crystal, case, theory, remark, result
RuCp adsorbed on Ru(10-11), -, RPBE//rev-vdW-DF2, the same calculation in rev-vdW-DF2 missed its lab check, formation energy w.r.t. Ru(s) + CH₄(g) + H₂(g) 5.54 eV
CH₃CH₂C(O)CHCHCHCH(ads) on Rh(111), -, RPBE//rev-vdW-DF2, the same calculation in rev-vdW-DF2 missed its lab check, "E_form (ref. CH₄(g), H₂O(g), H₂(g)) 8.38 eV"
atomic H on O-precovered Mo(110) (11.4 O/nm²), 1.75 nm² of surface per periodic cell, rev-vdW-DF2, this method missed its lab check on clean surfaces; the layer has a lower arrangement that the search missed, reaction energy of formation from gaseous H₂ -0.43 eV
fluorine substituting for oxygen in amorphous InGaZnO₄ with a low density of 5.24 g/cm³, "original site bonds O–Ga 1.83 Å, O–Zn 1.98 Å, O–In 2.05 Å, EF = E_CBM, chemical potentials from ½F₂ and ½O₂", HSE06 (relaxed in HSE06), a learned potential made the glass; not checked against measurements; one site in one model, formation energy in charge state +1 -0.68 eV
IrCp adsorbed on Ir(211), -, RPBE//rev-vdW-DF2, the same calculation in rev-vdW-DF2 missed its lab check, formation energy w.r.t. Ir(s) + CH₄(g) + H₂(g) 5.31 eV
COH adsorbed on Ni-terminated δ-Ni₂Si(100) (axes b < a < c), -, rev-vdW-DF2, this method missed its lab check, "E_form (ref. CH₄(g), H₂O(g), H₂(g)) 2.22 eV"
CH3C(O)CC(CH3)O adsorbed on Al/Rh-terminated RhAl(110), -, rev-vdW-DF2, this method missed its lab check, "E_form (ref. CH₄(g), H₂O(g), H₂(g)) 4.33 eV"